With r2SCAN+U+rVV10 shifted to the HSE06 gap, we obtain for the iron rhodium bromide Fe2RhBr8 (Cm) a calculated offset of the absorption onset above the band gap of 0.10 eV, a photon energy at which the direct absorption coefficient reaches 10 μm⁻¹ of 2.21 eV, a 589 nm absorption coefficient due to k-conserving transitions of 7.5 per μm and an ideal PCE at 0.5 μm absorber thickness (direct transitions only) of 28.0 %.
Calculations on the V-Cr-Ru compound V2CrRu (P4/mmm) with r2SCAN meta-GGA yield a magnetic moment on the vanadium atom of 0.77 μ_B, a magnetic moment on the chromium atom of -1.32 μ_B and a magnetic moment on the ruthenium atom of -0.32 μ_B.